Computed values

TlCuO [P4/nmm] by r2SCAN+U → magnetization M 0.00 μB per atom
CuAuO₂ [P2₁/c] by r2SCAN+U → enthalpy of formation -0.39 eV per atom
Be₂BCON₃ [P1] by rev-vdW-DF2 → magnetization M 0.00 μB per atom
Cd2TiNbO6 [R-3] by r²SCAN → enthalpy of formation -2.42 eV per atom
wurtzite silver monobromide by r²SCAN → ion-clamped dielectric constant (r²SCAN) 3.96; vs experiment: AgBr (Fm-3m): electronic permittivity = 4.6 (from n squared)
barium digermanide [P3̄m1], spin-orbit: if heavy by anisotropic Eliashberg theory in r2SCAN → superconducting transition temperature from anisotropic Eliashberg theory in r2SCAN, including any correction for spin-orbit coupling 0.0 K
ZrNb₁₁N [P4/mmm], no spin by r²SCAN → mass density 8.32 g/cm^3, cohesive energy 6.53 eV per atom, N(E_F) 1.096 per eV per atom
CaNi₃O₆ [Cmmm] by r²SCAN → mass density 5.33 g/cm^3, cohesive energy 4.73 eV per atom, N(E_F) 0.138 per eV per atom